DFT results

| compound | case | theory | remark | IR band intensity per simulation cell (sum over both field directions parallel to the surface) [km/mol] |
|---|---|---|---|---|
| (101) surface of α-cristobalite SiO2 with 4.9 Q³ silanols/nm² | band of the torsion of OH bonded to Si (mixed with the bend of MoH bonded to two N and O; the 2nd highest in wavenumber of 3 such; one mode per cell) at the reacting site after the step O-Mo(NMe2)3* → O-MoH(NMe2)2* + MeN=CH2 (earlier: Mo(NMe2)4 binds at O-H and loses NMe2 as HNMe2), cell area 1.6 nm² | PBEsol | not checked against measurements; the product may have lower forms; rough, from few k-points | 17 |